Computed values

OH-terminated amorphous InGaZnO4 (6.9 OH nm⁻²), surface O atom (bonded to H and Zn, and to Al of the adsorbate; donating an H bond to O; 1.3 Å below the adsorbate-free surface's top heavy atom) beside reacted AlMe3 (split into C2H6Al (on O) and CH3 (on Ga)), θ = 0.86 nm⁻² by r²SCAN on r²SCAN+rVV10 geometries (remark: one small patch, and a learned potential made the glass; the surface is metastable, as it has a lower form; other products may be lower) → ground-state Bader charge of O -1.44 e, O Bader charge (core-hole state, incl. hole charge) -0.94 e
clean Ge(100)-p(2×2) with buckled dimers, O atom (in O2; bonded to O, and to Ge of the surface; one of 2 alike) of reacted O3 (split into O (on Ge) and O2 (on Ge)), θ = 0.78 nm⁻² by r²SCAN on r²SCAN+rVV10 geometries (remark: other products may be lower) → ground-state Bader charge of O -0.64 e
dried amorphous SiO2 surface with strained, exposed Si and a free OH density of 1.4 nm⁻², surface O atom (bonded to 2 Si, and to Mo of the adsorbate; 0.8 Å below the adsorbate-free surface's top heavy atom; one of 2 alike) beside reacted Mo(NMe2)4 (split into C6H18MoN3 (on O) and C2H6N (on Si)), θ = 0.69 nm⁻² by r²SCAN on r²SCAN+rVV10 geometries (remark: one small patch, and a learned potential made the glass; the surface is metastable, as it has a lower form; other products may be lower) → ground-state Bader charge of O -1.61 e, difference between the highest and lowest initial-state O 1s shifts of like atoms 0.14 eV
monoclinic ZrO2 (P21/c), Si on Zr's site next to interstitial O, charge 0 by r²SCAN → atoms-in-molecules (AIM) charge of one oxygen atom 0.9 Å from the defect's center -0.83 e, atoms-in-molecules (AIM) charge of one oxygen atom 1.9 Å from the defect's center -1.46 e, O Bader charge averaged over 2 atoms of the type with the lower signed value among 2 types 2.0 Å from the defect center -1.45 e, partial charge q from Bader analysis of one O atom 2.0 Å away from the defect center, the higher in signed value of 2 types there -0.68 e, atoms-in-molecules (AIM) charge of one oxygen atom 2.6 Å from the defect's center -1.49 e, atoms-in-molecules (AIM) charge of one oxygen atom 2.8 Å from the defect's center -1.29 e